When CaAgRhH<sub>6</sub> in #216 is calculated with DFT-LDA, the volume is 8.8 Å³ per atom. We ran HSE12s on Ta<sub>2</sub>VCo<sub>3</sub> in #166 and found that its volume is 12.8 Å³ per atom. We ran GGA-PBEsol on Li<sub>9</sub>NSe<sub>3</sub> in #221 and found that its volume is 14.0 Å³ per atom. We ran BLYP on NaAg<sub>2</sub>AuS<sub>2</sub> in #12 and found that its volume is 28.1 Å³ per atom.